Calculated properties

compound & system & method & remark & result \\
\hline
the bcc Mo(110) / Ta-terminated CuAl2-type Ta2Si(110) junction & listed from the bottom up, matched at 10:3 surface cells, strained by up to 2%, each crystal's close-packed rows turned from the last one's by 1° & r2SCAN + Landauer transport & this method missed its lab check on sharp joins of pure metals; an idealized interface & RA product 2.78 fΩ m²; average electron reflection coefficient, incident from the bottom Mo 80.6 %; average electron reflection probability on incidence from the upper Ta2Si 46.8 %; Landauer conductance divided by cross-sectional area 0.2295 ×10¹⁵ S/m² \\
CsCl-type RuAl(110) / 4 atomic planes of bcc W(110) / CsCl-type RuAl(110) junction & bottom-up, matched 2:4:2 in-plane cells, ≤ 3.9% lattice strain, aligned close-packed directions & LAK + Landauer transport & the same calculation in r2SCAN missed its lab check on sharp joins of pure metals; an idealized interface & RA product 7.18 fΩ m²; 1 − T̄ (T̄ = mean electron transmission probability) 90.4 %; Landauer conductance divided by cross-sectional area 0.1259 ×10¹⁵ S/m² \\